First-principles data

Crystal; Symmetry; Theory; Mean Zn–neighbor distance (4 nearest neighbors) [Å]
monoclinic Mg₂Zn₂SSe₃; No. 8; HSE06 hybrid DFT; 2.469